Calculated properties

DFT-HSE06 predicts that interstitial Ru in monoclinic HfO2 [P21/c] (in its lowest form at each charge) (remark: the spin is unsure; not checked against measurements) has a relaxation volume in charge state +2 with the Fermi level at the valence band maximum of 9.6 Å³ and a relaxation volume at charge +2, Fermi level at the bottom of the conduction band of 9.7 Å³.

HSE06-D3(BJ)//r²SCAN+rVV10 predicts that the etch step I2(g) → I (on its neighbour I) + I (on the site's own Ge), with the surface's Ge-I parted, which frees I2 (the first reaction of I2 near the Ge-Si back bond of (*Si)GeI3) on Si(111) capped by a monolayer of H, one on each topmost Si (1.15 nm² cell) (remark: r2SCAN+rVV10 missed its lab check on barriers; another bond may react more easily) has an activation energy Ea, referenced to the adsorbed state of 1.16 eV, a saddle-point energy relative to the separated reactants of 0.41 eV, an Ea,rev of 1.13 eV and an overall barrier (largest rise from any state to a later one) of 1.16 eV.

DFT-PBEsol gives V [#229] (remark: not checked against measurements) a (ħω_p)² of 71.1 eV².

PBE0-D3(BJ)//ωB97X-D3(BJ) gives gaseous MoOCl(OtBu) (name: (tert-butoxo)chlorooxomolybdenum) (remark: not checked against measurements) a vertical ionization energy of 8.31 eV, an adiabatic IP of 7.86 eV, a VEA of 1.21 eV, an adiabatic electron affinity (AEA) of 1.38 eV and a negative-ion vertical detachment energy of 1.54 eV.

transition-state theory on r²SCAN+rVV10 gives the reaction PhNMe2 → C8H10N* + H* (by C-H scission; PhNMe2 = N,N-dimethylaniline) on clean Cu(111) (0.88 nm² cell, gas at 10 Pa) (remark: this method missed its lab check on sticking probabilities; assumes that the H is carried off) a lg(r_net / s⁻¹) per site, competing pathways excluded, T = 150 °C of 0.3, a lg(r_net / s⁻¹) per site, competing pathways excluded, T = 250 °C of 1.5, a lg(r_net / s⁻¹) per site, competing pathways excluded, T = 350 °C of 1.2 and a lg(r_net / s⁻¹) per site, competing pathways excluded, T = 450 °C of 1.0.

CCSD(T)//ωB97X-D3(BJ) predicts that the gas-phase electron-impact dissociative ionization SiOBr + e⁻ → O⁺ + SiBr + 2e⁻ (remark: not checked against measurements) has a 0 K thermochemical threshold energy of 19.07 eV.

r²SCAN+rVV10 on rescaled rev-vdW-DF2 geometries predicts that interstitial oxygen just below the Al/Co-terminated (110) surface of CoAl (the most weakly bound atom of an adsorbed layer of 10.3 O atoms/nm² (7 per cell), with the others left on the surface, most stable site up to 2.15 Å deep) (remark: the same calculation in rev-vdW-DF2 missed its lab check on pure metals; the slab may have a lower magnetic state; metastable, as a structure with another adatom moved lies lower; reference state: magnetic, but relaxed without spin) has a relative energy (on-surface oxygen taken as zero) of 1.28 eV.

r²SCAN+rVV10 predicts that bis(cyclopentadienyl)dimethylhafnium adsorbed on Cu native-oxide surrogate, Cu2O(100) with 5.6 bridging OH per square nanometer (1.43 nm² cell) has a shortest distance from the molecule's Hf to the surface's H of 2.99 Å and a net molecular charge in the adsorbed state (Bader partitioning) of -0.01 e.